Simulation summary

hydroxylated monoclinic ZrO2 (001) facet with 7.5 μ-OH groups per nm², surface Zr atom (bonded to 6 O; 1.2 Å below the surface's top heavy atom; one of 4 alike) | r²SCAN on r²SCAN+rVV10 geometries | Bader charge of Zr (ground state): 2.62 e | Bader charge of Zr (with the core hole, counting its charge): 2.68 e
ordered Hf0.5Zr0.5O2 (space group Pc), fluorine substitutional on oxygen, polar orthorhombic phase, Hf and Zr in alternate (001) planes, charge -1, on the O site with 2 Zr at 2.03 to 2.16 Å and 1 Hf at 2.13 Å, atom: Zr with 6 O at 2.09 to 2.51 Å and 1 F at 2.21 Å, 2.2 Å from the defect | r2SCAN meta-GGA | Bader charge of Zr (ground state): 2.23 e | change in the Bader charge of Zr (from the perfect crystal): -0.44 e